Computed values

Crystal; Space group; Case; Method; Remark; Result
PZT 50/50; Amm2; -; DFT (r2SCAN); doubtful: it includes the strain energy of another functional's geometry; energy of formation -2.67 eV/atom
TaNbCo6; P4/mmm; -; DFT (r2SCAN); -; density of states within about 0.2 eV of the Fermi level 0.871 states/eV per atom
K2Li8TaNbO10; P1; +1.6% biaxial strain in the (010) plane, other dimensions held; optB88-vdW; doubtful; hole mass (harmonic mean over directions) 2.393 m_e
Hf2ZrVSe8; P-3m1; -; DFT (r2SCAN); -; "density of states within about 0.4 eV of the Fermi level 0.255 states/eV per atom; spin polarisation near the Fermi level 59.51 %; largest spin moment on one atom 1.423 μB"